When the reaction Ir(C2H4)2(acac)* + H* → Ir(C2H4)2* + Hacac* on Ir(211) precovered with 5.5 H per nm² (1.82 nm² cell, Hacac: acetylacetone (enol), acac: acetylacetonate) is calculated with RPBE//rev-vdW-DF2 (remark: the barrier may be too low, as DFT didn't follow the whole path; DFT didn't follow the whole path), the barrier height from the separately adsorbed reactants is 0.86 eV. When the reaction Rh(CH2CHCHCH2)(Cp)* + O* → Rh(cyclo[CCHCHCHCH])(CH2CHCHCH2)* + OH* on Rh(111) precovered with 10.2 O per nm² (cell cross-section 1.57 nm^2) is calculated with rev-vdW-DF2 (remark: this method missed its lab check on clean surfaces' barriers; an adsorbate's ring lies on the surface, and has nearly left its metal; the barrier may be too high, as the path starts above the reactants' lowest state), the barrier height from the separately adsorbed reactants is 1.61 eV.